formula & system & functional & remark & result \\
\hline
free-standing (011) slab of polar orthorhombic (Pca21) ZrO$_2$ with 8 cation layers & polar axis [001], H$_2$O-covered surfaces (4 H$_2$O/38 Å² each) & r²SCAN on r²SCAN+rVV10 geometries & the same calculation in r2SCAN+rVV10 missed its lab check; includes the effect of the field from its faces' net charge; the bare film is only metastable & integral adsorption energy per H$_2$O, starting from the uncovered film (negative for exothermic uptake) -1.198 eV \\
amorphous In-Zn oxide (In:Zn = 2:1) & O atom (neighbours Zn at 1.97 Å (which has 4 O), Zn at 1.98 Å (4 O), In at 2.06 Å (4 O), In at 2.35 Å (6 O)), defect-free, quenched sample 5, 1 eV broadening, energy scale calibrated to ZnO's measured peak & r²SCAN with half a core hole & not checked against measurements; a learned potential made the glass & absolute height of the 1st of 3 peaks in the oxygen K-edge absorption spectrum 1.08 Mb; O K-edge XANES peak height (absolute cross section, 2nd of 3 peaks) 0.80 Mb; O K-edge absorption cross section at the 3rd of 3 peaks 0.79 Mb \\
otherwise H-covered Si(001) with a (2×1) reconstruction & reaction GeH3C4H9(g) → GeH2C4H9* + H* (dissociative adsorption) at neighbouring atoms of two dimers in one row (bare Si and bare Si), 2.36 nm² supercell & r²SCAN+rVV10 & the saddle may be that of another motion & d(Ge–Si) at the TS (bond formed) 3.42 Å; d(H–Si) at the TS (bond formed) 1.72 Å; transition-state interatomic distance of the Ge–H bond broken in the reaction 1.72 Å; lower limit of the transition-state imaginary frequency 41 cm⁻¹ \\
Ge(111) slab with a single H atom adsorbed on every top-layer atom & band of the bend of GeH bonded to three Ge (8 modes per cell) at the reacting site after the step Ge-H* + SiMe3(NMe2) → Ge-SiMe3* + HNMe2, 1.2 nm² surface cell & r²SCAN+rVV10 & the product may have lower forms & harmonic frequency ω of the band's lowest-frequency mode 566 cm⁻¹; ν̃_harm of the band's highest-wavenumber component 608 cm⁻¹ \\
amorphous In-Ga oxide (In:Ga = 2:1) & O atom (bonded to 1 In and 2 Ga; 3.64 Å from the defect) at interstitial H (charge -1; as H on metal; nearest metals In at 1.8 Å, In at 2.0 Å, Ga at 2.4 Å, Ga at 3.3 Å and Ga at 3.6 Å) & LAK on r²SCAN geometries & such values missed their lab check; a learned potential made the glass; usually not the lowest form at this charge & ¹⁷O quadrupolar coupling constant C_Q 2.63 MHz \\
amorphous HfO$_2$ with a surface fluorine density of 6.7 nm⁻² & C atom (bonded to 3 H and In; C-In 2.19 Å) of intact adsorbed InMe3, coverage = 0.84/nm2 & HSE06 ΔSCF on r²SCAN+rVV10 geometries & its lab check passed, but had no case like this; one small patch, and a learned potential made the glass; the surface is metastable, as it has a lower form & C 1s binding energy (referenced to the vacuum level of the adsorbate-free surface, calibrated to one measured line) 289.23 eV \\
atomic F adsorbed on Ru/Si-terminated CsCl-type RuSi(110) precovered with 3.1 Cl per nm² & supercell area of 0.97 nm² & rev-vdW-DF2 & this method missed its lab check on clean surfaces & binding energy to the surface (negative if bound) -4.78 eV; change in adsorption energy relative to the clean surface (positive = weaker binding) -0.08 eV \\
S on Se's site beside a vacancy of Se across the layer in free-standing monolayer 2H-WSe$_2$ & - & rev-vdW-DF2 & such values missed their lab check & acceptor level (−/0) above E$_v$ 1.50 eV; acceptor level (−/0) below E$_c$ 0.10 eV; absolute (0/-1) transition level (vacuum level = 0) -3.81 eV \\
hydroxylated α-Al$_2$O$_3$(0001) slab with 15.3 bridging OH per nm² of surface & ordered monolayer of the aminosilane C15H36N2Si (O-H* + R-SiMe2(NMe2) → O-SiMe2R* + HNMe2, R = 11-aminoundecyl) & r²SCAN+rVV10 on rev-vdW-DF2 geometries & this kind of calculation missed its lab check & grafting density giving the lowest per-molecule energy (of 2.04, 2.56 and 3.41) 2.04 molecules/nm² \\
AlN & N-site C neighboring Al-site Zn, lowest-energy configuration for each charge state & DD-r²SCAN & the spin is unsure; not checked against measurements & acceptor level (−/0) above E$_v$ 1.94 eV; rate of change with pressure of E$_T$ − E$_V$ for the (0/-1) level 3 meV/GPa; pressure coefficient of E$_C$ − ε(0/-1) 41 meV/GPa \\
initially bare amorphous InGaZnO$_4$ surface with O replaced by 2 Br (0.9 per nm²) & recoil ejection of ZnBr from the surface, E$_{kick}$ = 12.58 eV away from the surface along its normal, on ZnBr as a whole incl. bridging ligands, single run, 2 Zn-O, 1 Zn-Br and 1 Br-Zn anchoring bonds, Zn 1.53 Å below the topmost atom, 1.16 nm² cell, 0 K & r²SCAN molecular dynamics & a learned potential made the glass & ZnBr height at 106.15 fs relative to its initial position 3.52 Å; ZnBr height at 130.15 fs relative to its initial position 4.05 Å; ZnBr height at 157.14 fs relative to its initial position 4.54 Å; ZnBr height at 187.14 fs relative to its initial position 5.03 Å \\
(111) CdF$_2$ & reaction Cd* + 2 F* + 2 NH3(g) → Cd vacancy + CdF2(NH3)2(g) at a top Cd atom (originally bonded to 7 F), 1.50 nm² supercell & r²SCAN+rVV10 & not checked against measurements & ΔE$_{rxn}$ per atom removed (overall reaction) 3.16 eV \\